Crystal	Space group	System	Method	Remark	Result
Co2IrNi3Ga2	P-4m2	-	GGA-PBEsol	-	modulus of elasticity (Hill average) 229.8 GPa; C11 291.2 GPa; C12 174.1 GPa; C13 190.7 GPa; C33 282.8 GPa; C44 124.8 GPa
Mn3PbGe2	P6/mmm	-	GGA-PBEsol	-	modulus of elasticity (Hill average) 206.1 GPa; C11 263.3 GPa; C12 87.69 GPa; C13 72.85 GPa; C33 230.1 GPa; C44 76.15 GPa
BaPb3S4	P4/mmm	-	GGA-PBEsol	doubtful: the cell is unstable against strain in DFT	modulus of elasticity (Hill average) 55.20 GPa; ν_VRH 0.334
PdS	P63/mmc	-	GGA-PBEsol	doubtful: the cell is unstable against strain in DFT	modulus of elasticity (Hill average) 22.26 GPa; ν_VRH 0.475
MnCdNi2	I4/mmm	-	GGA-PBEsol	-	modulus of elasticity (Hill average) 163.5 GPa; ω_max(Γ) of the simulation cell 252.3 1/cm; ν_VRH 0.324; isotropic aggregate V_P 5.101 km/s; polycrystalline transverse sound velocity 2.601 km/s; Θ_D (elastic) 369.4 K
Ca3Ag2In	P4/mmm	-	r²SCAN	-	modulus of elasticity (Hill average) 54.39 GPa; C13 30.61 GPa; C33 60.56 GPa; C44 28.10 GPa
MnAu2Ga	Fm-3m	at the lattice parameters of MnRh2Ga	r²SCAN	doubtful	modulus of elasticity (Hill average) 108.8 GPa; C11 295.3 GPa